Calculated properties

Compound; Case; Theory; Remark; Result
m-Hf0.5Zr0.5O2 (010) slab in vacuum (P21/c, 6 cation layers); Hf and Zr in alternate planes, bare; r2SCAN+rVV10; not checked against measurements; "effective coordination number in cation layer 1 (counted from the surface, mean of both faces) 5.25; effective coordination number in cation layer 2 (counted from the surface, mean of both faces) 6.5; effective coordination number in cation layer 3 (counted from the surface, mean of both faces) 6.55"
a free-standing (-101) film of 3 cation layers cut from monoclinic (P21/c) ZrO2; bare; r2SCAN+rVV10; "not checked against measurements; the film left that phase as it relaxed, and what it became depends on the search"; "effective coordination number in cation layer 1 (counted from the surface, mean of both faces) 5.1; effective coordination number in cation layer 2 (counted from the surface, mean of both faces) 6.7"
isolated slab with 6 metal-atom layers built from bulk P42/nmc HfO2 in the (001) orientation; indexed on a 3.6 × 3.6 × 5.2 Å cell, with 1 × (O added as a peroxide) on each face per 25 Å² cell; r2SCAN+rVV10; "not checked against measurements; it may have no barrier to the lower form; only metastable"; "effective coordination number in cation layer 1 (counted from the face with the higher vacuum level) 5.9; effective coordination number in cation layer 2 (counted from the face with the higher vacuum level) 6.3; effective coordination number in cation layer 3 (counted from the face with the higher vacuum level) 6.5; effective coordination number in cation layer 4 (counted from the face with the higher vacuum level) 6.5; effective coordination number in cation layer 5 (counted from the face with the higher vacuum level) 6.2; effective coordination number in cation layer 6 (counted from the face with the higher vacuum level) 5.9"